## H–Ge(100)(2×1) with one Ge–H bond per dimer atom, surface Ge atom (bonded to 3 Ge, and to Si of the adsorbate; level with the adsorbate-free surface's top heavy atom) beside the adsorbed product of the step Ge-H* + SiH3(NiPr2) → Ge-SiH3* + HNiPr2, adsorption density 0.78 nm⁻²
r2SCAN on r2SCAN+rVV10 geometries results
remark: the product may have lower forms
ground-state q_Bader(Ge): -0.17 e
QTAIM charge of Ge in the presence of the core hole, including the hole's charge: -0.66 e

## MoI₄* → MoI₃* + I* on Mo(110) already carrying 23.2 × 10¹⁴ B adatoms/cm², 1.12 nm² surface supercell
harmonic transition-state theory on RPBE//rev-vdW-DF2 results
remark: the saddle is mainly another motion than the bond's breaking; may be too fast, as any rise to the separated fragments isn't counted
lg(k_fwd/s⁻¹) at 200 °C: 11.3
lg(k_fwd/s⁻¹) at 300 °C: 11.4
lg(k_fwd/s⁻¹) at 400 °C: 11.5
log10 of the reactive uptake coefficient per gas-surface collision at T = 300 °C: 0.0

## As on Ga's site with added H near the interface of Al2O3 on cation-terminated In0.5Ga0.5As(001), In₀.₅Ga₀.₅As side, 0.6 Å from interface 1, i.e. the upper (001) face of In₀.₅Ga₀.₅As with cation termination meeting Al₂O₃
TASK results
remark: one site in one model; one charge is only metastable; the passivant doesn't stay bonded at the defect; includes a wider rearrangement of the stack; the same calculation in HSE06 missed its lab check
thermodynamic charge transition level ε(+3/+1) referenced to the In₀.₅Ga₀.₅As valence band maximum: -0.36 eV
thermodynamic charge transition level ε(+2/+1) referenced to the In₀.₅Ga₀.₅As valence band maximum: -0.79 eV

## amorphous In-Ga-Zn oxide (In:Ga:Zn = 2:1:2), Zn atom (bonded to 5 O; 3.88 Å from the defect) at an O vacancy with one H 2.9 Å away (charge -1; as H on metal; the missing O was bonded to 2 Ga and 1 Zn; the metals nearest to the vacant site are In at 2.1 Å, In at 2.1 Å, Zn at 2.2 Å, Zn at 3.3 Å and Ga at 3.4 Å)
r²SCAN results
remark: such values missed their lab check; a learned potential made the glass; it may ionize in a larger cell; metals trap two of the electrons, and in HSE06 such forms are almost never as stable as charge +1; includes a lasting rearrangement of the glass
⁶⁷Zn NMR quadrupolar coupling parameter C_Q: -18.2 MHz
electric-field-gradient (EFG) asymmetry η: 0.09

## alpha-quartz silicon(IV) oxide, carbon incorporated on the oxygen sublattice complexed with lithium at an interstitial site, total spin moment of 1 μB in the +2 charge state and 2 μB in the +1 charge state, with a metastable structure in the +1 charge state
HSE06 results
remark: one charge is never the lowest (negative U); the pair isn't bound at some charges; one vibration describes it poorly; from an extrapolated curve; such barriers missed their lab check, and real ones can be far lower
classical barrier for electron capture at charge state +2 (configuration-coordinate diagram): 0.08 eV
Marcus barrier for electron capture in charge state +2: 0.16 eV

## anatase titanium(IV) oxide, iron incorporated on the titanium sublattice, N↑ − N↓ equivalent to 5 μB at q = -1 and 4 μB at q = -2
r²SCAN results
remark: one charge would lose its carrier to a band; depends on the cell's size; the host also self-traps holes; such energies were too low in their lab check
vertical transition energy for radiative hole capture, initial charge state -2: 2.41 eV

## protolytic elimination of HF from HfF₄ + H₂O₂ to form Hf(OOH)F₃ in the gas phase
PW6B95-D3(BJ)//ωB97X-D3(BJ) results
remark: the same calculation in ωB97M-V missed its lab check on transition metals' reaction enthalpies
molar reaction enthalpy Δ_rH at T = 298 K: 28.6 kJ/mol

## Ru(0001)-(2×2)-O (hcp hollow, 1/4 ML), band of the rock of CH3 bonded to In (4 modes per cell) at the reacting site after the step InMe3 → InMe2* + Me*, 1.0 nm² supercell
r2SCAN+rVV10 results
remark: not checked against measurements; the product may have lower forms
out-of-plane IR intensity per cell: 31 km/mol

## ligand-exchange reaction SiH(CH₃)₃(g) + SiH₃N(CH₃)₂(g) → SiH(CH₃)₂(N(CH₃)₂)(g) + SiH₃CH₃(g)
PW6B95-D3(BJ)//ωB97X-D3(BJ) results
remark: not checked against measurements
molar reaction enthalpy Δ_rH at T = 298 K: -5.7 kJ/mol

## bixbyite scandium sesquioxide, hydrogen at an interstitial site, N↑ − N↓ equivalent to 0 μB at q = +1 and 1 μB at q = 0
HISS results
remark: one charge is never the lowest (negative U); the carrier changes its orbital on the way; one vibration describes it poorly; from an extrapolated curve; such barriers missed their lab check, and real ones can be far lower
classical barrier for electron capture at charge state +1 (configuration-coordinate diagram): 1.00 eV
Marcus barrier for electron capture in charge state +1: 0.95 eV

## Cl transfer to the surface (SiH₃Cl* → SiH₃* + Cl*) on the Si-terminated CoSi₂(111) slab with a preadsorbed Co layer of 5.4 atoms nm⁻², 1.12 nm² surface supercell
harmonic transition-state theory on RPBE//rev-vdW-DF2 results
remark: the barrier may be too low, as DFT didn't follow the whole path
log10(k_rev/s⁻¹) at 300 °C, per site at unit coverages: 4.3
log10 of the reactive uptake coefficient per gas-surface collision at T = 300 °C: 0.0

## gaseous CFI2, name: fluorodiiodomethyl radical
G0W0@ωB97X-D3(BJ)//ωB97X-D3(BJ) results
remark: not checked against measurements
binding energy of the occupied level numbered 7 from the HOMO, degenerate sets counted once: 12.0 eV
binding energy of the occupied level numbered 8 from the HOMO, degenerate sets counted once: 12.3 eV
binding energy of the occupied level numbered 9 from the HOMO, degenerate sets counted once: 12.6 eV
binding energy of the occupied level numbered 10 from the HOMO, degenerate sets counted once: 15.8 eV
binding energy of the occupied level numbered 11 from the HOMO, degenerate sets counted once: 16.5 eV
binding energy of the occupied level numbered 12 from the HOMO, degenerate sets counted once: 16.7 eV

## wurtzite aluminium nitride, hafnium incorporated on the aluminum sublattice complexed with the nitrogen self-interstitial, charge +1, spin 1/2, about C1 symmetry, nucleus: Al with 4 N at 1.86 to 1.93 Å, 2.35 Å from the atom with the most spin
HSE06 results
remark: the isotropic part lacks core polarization
a_iso(²⁷Al): 21.7 MHz
²⁷Al anisotropic hyperfine constant b (A∥ = a + 2b): 4.51 MHz

## hydrogenated a-Si containing 10 atomic percent hydrogen (represented by H₁₂Si₁₀₈), one Xe atom, transition state with closest guest–host pair Xe···Si at 2.67 Å, in one cell's bottleneck centred 1.38 Å from the nearest atom of the glass without the guest
r2SCAN+rVV10 results
remark: a learned potential made the glass; bonds of the glass change; what the saddle joins is unconfirmed; the barrier is only a lower bound for its path; another electronic state may be lower; a lower path may be missing
net atomic charge on Xe (Bader): -0.01 e
max. glass-atom displacement: 2.05 Å
glass-network distortion energy ΔE_dist: 5.26 eV
strain energy remaining after removal of the gas: 3.26 eV

## amorphous Ga-Zn-O with Ga:Zn = 5:1, O atom (bonded to 2 Ga and 1 Zn; 2.01 Å from the defect) at interstitial H (charge -1; as a hydroxyl; nearest metals Ga at 2.5 Å, Ga at 2.8 Å, Ga at 2.8 Å, Ga at 2.8 Å and Zn at 3.2 Å)
r²SCAN results
remark: not checked against measurements; a learned potential made the glass; metals trap two of the electrons; without the cell's charged background, about 0.2 eV higher per unit of positive charge; with the core hole its sign may differ
initial-state O 1s core-level binding energy shift relative to the O average in the defect-free film: 0.34 eV
initial-state O 1s core-level shift (CLS) from the same atom's binding energy in the pristine structure: 0.35 eV

## amorphous Al₂O₃ on (-201) β-Ga₂O₃, O atom (bonded to 3 Al at 1.73 to 2.15 Å; 4.5 Å from the defect's centre; 3.4 Å into the amorphous Al2O3 from the interface) at an O vacancy (charge 0; 2.6 Å into the amorphous Al2O3 from the interface) in a stack
HSE06 results
remark: one small model of the interface; the glass has partly ordered
oxygen partial atomic charge (IAO scheme, ground state): -0.89 e

## O₂ dissociation (O₂* → 2 O*) on Ir(111) with 1.2 preadsorbed Cp ligands per nm², 1.61 nm² surface supercell
r2SCAN+rVV10//rev-vdW-DF2 results
remark: not checked against measurements
reaction energy with each species adsorbed separately: -2.48 eV

## cubic zinc-blende GaN with 16.7% of the cations substituted by Be and 16.7% by Ti, stress-free, Ga₃₂Be₈Ti₈N₄₈ SQS supercell, one configuration
r2SCAN+rVV10 results
remark: not checked against measurements
lattice constant a: 4.426 Å

## perovskite BaTiO3 with 1 Na for Ba and 1 Ta for Ti in 8 formula units, one quasi-random cell, stress-free, space group Cm, pseudocubic axes a ≤ b ≤ c
r2SCAN+rVV10 results
remark: not checked against measurements
a: 3.998 Å
b lattice parameter: 3.998 Å
unit cell parameter c: 4.000 Å
V/Z: 63.95 Å^3
average inter-octahedral bond angle at the shared anions: 172.9 °
maximum absolute deviation of the lattice angles α, β, γ from 90°: 0.2 °

## W(CH₂)(CH₃)₅–H bond-breaking step W(CH₃)₆* → W(CH₂)(CH₃)₅* + H* on Si-terminated t-WSi₂(112) with 4.8 CH₃ nm⁻² preadsorbed, 1.24 nm² surface supercell
rev-vdW-DF2 results
remark: this method missed its lab check on clean surfaces' barriers; a lower path, on which other bonds change too, may exist; the clean surface's value is doubtful
change in apparent activation energy relative to the clean surface, both measured from the gas phase: 1.91 eV

## wurtzite gallium mononitride (space group P6₃mc, #186), iron incorporated on the gallium sublattice complexed with magnesium incorporated on the gallium sublattice, charge -1, Cs symmetry, local vibrational mode: the highest of 3, in a phonon gap
r²SCAN results
remark: its lab check passed, but had no case like this
harmonic vibrational frequency: 374 cm-1
ω_harm (²⁶Mg substituted for ²⁴Mg at the defect Mg): 368 cm-1

## AlBrCl₃* → AlBrCl₂* + Cl* on the Al-terminated D0₂₃ ZrAl₃(110) surface
harmonic transition-state theory on optB88-vdW//rev-vdW-DF2 results
remark: the same calculation in rev-vdW-DF2 missed its lab check on barriers; only an estimate, as no saddle converged; a reactant or product has no intact minimum
log10(k_rev/s⁻¹) at 300 °C, per site at unit coverages: 8.5

## H2 adsorbed on Ni-terminated δ-Ni2Si(100) (axes b < a < c) precovered with 13.4 Si per nm², 1.05 nm² cell
rev-vdW-DF2 results
remark: this method missed its lab check on clean surfaces
E_ad (negative = bound): -0.08 eV

## CuInP₂Se₆ monolayer with the CuInP₂S₆ prototype structure, non-polar counterpart constrained to the polar unit cell, with -1% strain applied biaxially
LDA results
remark: not checked against measurements
E − E_polar: 25.83 meV per 10-atom cell

## a single Mn adatom on monolayer WSe2 under 1.5% of biaxial tension
transition-state theory on rev-vdW-DF2 with r2SCAN+rVV10's prefactor results
remark: the same calculation in r2SCAN+rVV10 missed its lab check on barriers; a closer site of lower spin may have been missed
site-to-site jump frequency per path along the easiest direction at 25 °C: 1.1e+11 s⁻¹
site-to-site jump frequency per path along the easiest direction at 100 °C: 2.6e+11 s⁻¹

## HF-induced splitting of the Si–N bond in a water-solvated silicon nitride cluster (SiF₃-NHSiH₃), with 1 more explicit water and 1 M etchant, adduct-forming associative path
PBE0-D3(BJ)/SMD//B3LYP-D4 results
remark: this method missed its lab check
Gibbs energy of the third reaction intermediate (adduct) minus the summed Gibbs energies of the individual reactants at 25 °C: -33.2 kJ/mol
relative Gibbs energy of the post-reaction complex (25 °C, separated reactants as zero): -56.7 kJ/mol

## single Cr adatom at an A step (with a square microfacet) of Rh(111)
transition-state theory on r2SCAN+rVV10 with PBEsol's prefactor results
remark: this method missed its lab check on barriers; the slab's magnetism may be an artefact
Γ_hop per path on the terrace at 25 °C: 6.1e+10 s⁻¹
Γ_hop per path on the terrace at 100 °C: 1.3e+11 s⁻¹

## 4H-carborundum, gallium incorporated on the silicon sublattice complexed with phosphorus incorporated on the carbon sublattice, global-minimum configuration found for each charge state
HSE06 results
remark: not checked against measurements
V_rel (q = 0): 15.5 Å^3
formation energy sensitivity to equibiaxial tensile strain in the (001) plane for the defect with charge 0, ∂E_form/∂ε: -397 meV/%
strain derivative of the defect formation energy for uniaxial stress along [100] (tensile strain positive), charge state 0, minimum over defect orientations: -170 meV/%
rate of change of the formation energy with uniaxial-stress tensile strain along [100], q = 0, highest value over orientations: -151 meV/%

## amorphous In-Ga-Zn oxide (In:Ga:Zn = 2:3:1), O atom (of a hydroxyl; neighbours Ga at 1.93 Å (which has 4 O), Ga at 2.17 Å (5 O); H at 0.971 Å; 0.97 Å from the defect) at interstitial H (charge +1; as a hydroxyl; nearest metals Ga at 2.4 Å, Ga at 2.7 Å, Ga at 2.7 Å, Ga at 3.4 Å and In at 3.5 Å)
r2SCAN with a full core hole results
remark: such values missed their lab check; a learned potential made the glass
O K-edge XAS onset shift vs. the same atom in the defect-free structure: 1.59 eV
shift of the intensity-weighted mean energy of the O K-edge absorption vs. the same atom with the defect absent: 0.69 eV

## clean InAs(111)B-(2×2) surface, reaction PH3(g) → PH2* + H* (dissociative adsorption) at two atoms of one trimer (bare As and bare As), surface cell area 1.92 nm²
RPBE//r2SCAN+rVV10 results
remark: not checked against measurements; other bonds change too
energy of reaction, from isolated reactants to product: 1.54 eV

## aqueous conversion of [Y(C2H7O7P2)(H2O)6]²⁺ (square antiprismatic, singlet, ligand bound by 2 phosphoryl O, protonated at alcohol O and phosphoryl O ×3) to [Y(C2H7O7P2)(H2O)8]²⁺ (capped square antiprismatic, singlet, ligand bound by 1 phosphoryl O, protonated at alcohol O and phosphoryl O ×3), balanced by liquid water; ligand, in any protonation state: 1-hydroxyethane-1,1-diphosphonate
PBE0-D3(BJ)/SMD//B3LYP-D4 with no outer waters results
remark: not checked against measurements
Gibbs energy change under standard-state conditions at 25 °C: 31.1 kJ/mol

## Ga₂O₃ in the amorphous state, O atom (neighbours Ga at 1.81 Å (which has 4 O), Ga at 1.83 Å (4 O), Ga at 1.90 Å (3 O); 3.01 Å from the defect) at an O vacancy with one H 2.6 Å away (charge -1; as H on metal; the missing O was bonded to 4 Ga; the metals nearest to the vacant site are Ga at 1.5 Å, Ga at 1.8 Å, Ga at 2.3 Å, Ga at 2.3 Å and Ga at 3.3 Å)
HSE06 ΔSCF on r2SCAN geometries results
remark: not checked against measurements; a learned potential made the glass; metals trap two of the electrons; without the cell's charged background, about 0.2 eV higher per unit of positive charge
O 1s core-level shift (CLS) from the mean O binding energy in the pristine film: -0.11 eV